{"formula": "LiTl2CoCl6", "sg": "No. 225", "xc": "r2SCAN+rVV10", "density [g/cm³]": 5.17, "energy above competing phases [meV/atom]": 42, "cohesive energy [eV/atom]": 3.20}
{"formula": "LiLa2CCl2", "sg": "No. 164", "xc": "r²SCAN", "net moment [μB/atom]": 0.00}